First-principles data

Crystal  Symmetry  Case  Functional  Remark  Result
monoclinic HfO2  P21/c  Ti on Hf's site next to interstitial H, in its lowest form at each charge  hybrid DFT (HSE06)  the pair may not be bound; the supercell may bias an open shell's anisotropy; not checked against measurements  CTL (0/-2) referenced to the valence band edge, cell volume changed hydrostatically by -1.5% 4.443 eV; CTL (0/-2) referenced to the valence band edge, cell volume changed hydrostatically by +1.5% 4.361 eV; thermodynamic transition level ε(0/-2) relative to the valence band maximum under +2% biaxial strain in the (001) plane 4.319 eV; thermodynamic transition level ε(0/-2) relative to the valence band maximum, uniaxial stress along [100] giving -1% strain 4.439 eV; thermodynamic transition level ε(0/-2) relative to the valence band maximum, uniaxial stress along [100] giving +1% strain 4.347 eV
H-terminated diamond(111) (one H per surface C atom)  -  band of the C-H stretch of CH bonded to three C (3 modes per cell) at the reacting site after the step C-H* + SiMe3(NMe2) → C-SiMe3* + HNMe2, cell area 0.9 nm²  r²SCAN+rVV10  the product may have lower forms  d$_{avg}$ of the bonds involved in the stretching mode 1.089 Å; Cartesian IFC between the bonded atoms in the bond direction 29.8 eV/Å²
gas-phase ligand exchange Nb((CH3)3CN)(N(CH3)2)3 + AlH3 → NbH((CH3)3CN)(N(CH3)2)2 + AlH2(N(CH3)2)  -  -  ωB97M-V//ωB97X-D3(BJ)  -  quantum tunnelling correction factor at 100 °C from the Eckart model for the highest transition state 1; quantum tunnelling correction factor at 200 °C from the Eckart model for the highest transition state 1; quantum tunnelling correction factor at 300 °C from the Eckart model for the highest transition state 1; quantum tunnelling correction factor at 400 °C from the Eckart model for the highest transition state 1
gas-phase reaction YCp2(iBu) → YCp2 + iBu  -  -  PBE0-D3(BJ)  -  Y-L bond length in the reactant (L = leaving ligand, bound through C) 2.367 Å; Wiberg-Mayer bond order to the leaving group (total) 0.69; relaxed force constant of the breaking bond 139 N/m; sum of Bader atomic charges over the leaving ligand in the reactant -0.62 e; unrelaxed electronic dissociation energy 322 kJ/mol
β-Si$_3$N$_4$(0001) with a mixed termination of 6.0 NH$_2$ nm⁻² and 6.0 NH nm⁻²  -  etch step (*N)2(*NH)Ge(NH2) + HF(g) → (*N)2(*NH)GeF + NH3(g) (HF replacing NH2; Ge in place of the reacting Si atom), 1.50 nm² surface cell  HSE06-D3(BJ)//r²SCAN+rVV10 with a CCSD(T) cluster correction  r2SCAN+rVV10 missed its lab check on barriers; a higher saddle may lie on the way; the saddle covers only a later part of the step; the saddle covers only part of the step  activation energy of the reverse reaction starting from the adsorbed products 1.29 eV
freestanding ZrO$_2$ membrane with (010) faces and 6 cation layers, derived from the polar oIII polymorph (Pca2_1)  -  P ∥ c, 2 H$_2$O(ads) per face, 27 Å² cell  r²SCAN+rVV10  not checked against measurements  mean interplanar spacing of cation planes 1 and 2 over both film surfaces, indexed from each surface inwards 2.323 Å; mean interplanar spacing of cation planes 2 and 3 over both film surfaces, indexed from each surface inwards 2.705 Å; mean interplanar spacing of cation planes 3 and 4 over both film surfaces, indexed from each surface inwards 2.349 Å
bare W(110)  -  reaction MoF6 → MoF4* + F* + F* (in which further bonds part too), 1.13 nm² cell, gas at 10 Pa  transition-state theory on optB88-vdW//r²SCAN+rVV10  r2SCAN+rVV10 missed its lab check on sticking probabilities; a higher saddle may lie on the way; a structure isn't fully relaxed; its electronic state is in doubt; other bonds change too; the saddle may be that of another motion; with estimated vibrations  Arrhenius activation energy E$_a$ with the adsorbed state as initial state, T = 250 °C 0.08 eV; log10(k/s⁻¹) from the adsorbed state at 250 °C 11.8; log10 of the reverse rate constant in s⁻¹ at 250 °C -10.0; log10 of the probability of reaction per gas-surface collision at 250 °C 0.0
amorphous indium gallium zinc oxide with an atomic ratio of In:Ga:Zn = 3:1:2  -  Zn atom (bonded to 4 O; 3.98 Å from the defect) at interstitial H (charge -1; as H on metal; nearest metals In at 1.7 Å, Zn at 2.4 Å, Zn at 2.4 Å, Zn at 2.5 Å and In at 2.8 Å)  HSE06 on r²SCAN geometries  such values missed their lab check; a learned potential made the glass; usually not the lowest form at this charge  QCC C_Q for Zn-67 -25.4 MHz
Si–O bond cleavage in Si(OH)F$_2$-OH via acid hydrolysis with H$_3$O⁺ in water  -  1 M etchant, 3 more waters treated explicitly, associative channel  PBE0-D3(BJ)/SMD//B3LYP-D4  this method missed its lab check; probably too high, as the hydronium must stay beside the bond  maximum Gibbs energy rise from the reactants or any minimum to a later transition state at 25 °C 61.5 kJ/mol; log10 of the per-bond transition state theory rate in s⁻¹ at 25 °C in 1 M etchant 2.0
A-type La$_2$O$_3$  -  (H$_\text{i}$ + O$_\text{i}$) complex, charge 0, spin 1/2, about Cs symmetry, nucleus: La with 7 O at 2.30 to 3.00 Å and 1 H at 2.70 Å, 2.54 Å from the atom with the most spin, mean of 2 alike  DD-PBE0 on HSE06 geometries  this charge is never the stable one  net unpaired spin inside the atomic Voronoi polyhedron -0.009 electrons
the reaction AlF3* → AlF2* + F* on Ru(0001)  -  -  harmonic transition-state theory on r²SCAN+rVV10//rev-vdW-DF2  the same calculation in rev-vdW-DF2 missed its lab check on barriers  log10(k$_f$/s⁻¹) at 200 °C 2.3; log10(k$_f$/s⁻¹) at 300 °C 4.3; log10(k$_f$/s⁻¹) at 400 °C 5.7; log10 k$_b$ (s⁻¹ per site, unit coverages) at 300 °C 11.6; reactive sticking coefficient at 300 °C (log10) 0.0
gaseous BBr3(PMe3)  -  name: tribromo(trimethylphosphine)boron  B2GP-PLYP-D3(BJ)//ωB97X-D3(BJ)  not checked against measurements  vertical IE 9.14 eV; AIE 8.79 eV; adiabatic electron affinity (anion is a weakly bound complex of fragments) 0.38 eV; vertical detachment energy of the anion (weakly bound fragments) 3.14 eV
α-quartz SiO$_2$  P3$_2$21  (S$_\text{O}$ + V$_\text{Si}$) complex, charge state 0  DFT (r2SCAN)  -  mean Bader charge per atom for 2 O atoms lying 3.8 Å from the defect center -1.62 e
the gas-phase dissociation ZrCp2⁻ → ZrCp + Cp⁻  -  -  ωB97M-V//ωB97X-D3(BJ)  not checked against measurements; a ground state's spin is unsure  dissociation energy at 0 K 3.41 eV
YPtSn  Pnma  structure optimized with r2SCAN, axes chosen so that c > a > b  LAK + Boltzmann transport with a constant mean free path  the same calculation in r2SCAN missed its lab check; so anisotropic that a polycrystal's value can lie far from the mean  apparent charge-carrier density from the modulus of the mean Hall constant at 295 K 2.66 ×10²² cm⁻³; Hall mobility per nanometre of carrier mean free path (T = 295 K) 1.24 cm2/V·s
Mo(HBr)(NH$_2$)Br$_3$ adsorbate on the mixed molybdenum/nitrogen termination of beta-Mo$_2$N(001)  -  -  rev-vdW-DF2  some starts fell apart, so it may be short-lived  net atoms-in-molecules (AIM) charge of the adsorbate -1.01 e; ΔΦ$_{ads}$ at an area of 1.08 nm² per adsorbate -0.50 eV; highest adsorbate normal-mode frequency (harmonic approximation) 3380 cm-1
SiO2 on Si(001) (model 4)  -  O atom (bonded to 3 Si at 1.74 to 1.83 Å; 1.8 Å from the defect's centre; 6.1 Å into the amorphous SiO2 from the interface) at a Si dangling bond (backed by three O) (charge +1; 4.3 Å into the amorphous SiO2 from the interface) in a stack  HSE06 ΔSCF  atoms' shifts narrowly missed their lab check; one small model of the interface  oxygen 1s binding energy minus its average over the interior of the amorphous SiO$_2$ lacking the defect 2.81 eV
low-density a-InGaZnO$_4$ model with ρ = 5.53 g·cm⁻³  -  O atom (bonded to 1 In, 2 Ga and 1 Zn; 3.73 Å from the defect) at an O vacancy (charge 0; the missing O was bonded to 1 In and 2 Ga; nearest metals Ga at 1.6 Å, In at 1.7 Å, Ga at 2.5 Å, Zn at 3.0 Å and Ga at 3.5 Å)  DFT (r2SCAN)  such values missed their lab check; a learned potential made the glass  ¹⁷O quadrupole coupling constant (C_Q) 2.01 MHz; electric field gradient asymmetry parameter 0.67
tetragonal polymorph of HfO$_2$ (P42/nmc) with silicon replacing 6.25% of the host cations  -  epitaxially strained to the (001) plane of the polar phase at -3% biaxial strain, in its own lowest-energy orientation, single Hf$_{30}$Si$_2$O$_{64}$ SQS  HSE06 on r²SCAN+rVV10 geometries  not checked against measurements; the tetragonal cell is distorted, and is tetragonal only on average  computed band-gap energy (counting any defect levels) 6.12 eV
H interstitial near the amorphous Al$_2$O$_3$/amorphous SiO$_2$ interface  -  within amorphous Al$_2$O$_3$, 2.5 Å off interface 2, attached to 1 O in charge state q = +1, to 2 Al in charge state q = -1  hybrid DFT (HSE06)  one site in one model  net spin moment, q = -1 0.00 Bohr magnetons; d(H–Al), shortest bond of the H atom, q = -1 1.675 Å; intrinsic atomic orbital (IAO) partial charge of H in charge state -1 -0.30 e
Cu3N  Pm-3m  -  optB88-vdW//rev-vdW-DF2  not checked against measurements  harmonic formation enthalpy at 298 K relative to solid Cu and gaseous N$_2$ at 1 bar 0.233 eV atom⁻¹
an adatom of F on free-standing monolayer SnS (puckered)  -  -  hybrid DFT (HSE06)  such sites, shapes and spins missed their lab check  total spin magnetization for charge state +1 0.0 Bohr magnetons; separation between the F atom and its closest neighbour, Sn, for q = +1 1.91 Å; h_F above the outer atomic plane (q = +1) 1.26 Å; Bader charge on F (q = +1) -0.72 e; total spin magnetization for charge state 0 1 Bohr magnetons; separation between the F atom and its closest neighbour, Sn, for q = 0 1.97 Å
gas-phase reaction AsH2(NiPr2) → AsH2(NHiPr) + propene  -  -  transition-state theory on r²SCAN-D4//PBE0-D3(BJ)  not checked against measurements  decadic logarithm of k∞ in s⁻¹ at a temperature of 200 °C -14.1; decadic logarithm of k∞ in s⁻¹ at a temperature of 300 °C -9.3; decadic logarithm of k∞ in s⁻¹ at a temperature of 400 °C -5.9
interstitial H in amorphous Ga-Zn oxide (Ga:Zn = 1:1)  -  charge -1, with H bonded to Ga at 1.55 Å, Zn at 2.11 Å, and 2.31 Å from the nearest O  DFT (r2SCAN)  a learned potential made the glass; this method's wavenumbers just missed their lab check  highest-frequency H vibrational mode (harmonic) 1990 cm-1; q$_{Bader}$(H) -0.41 e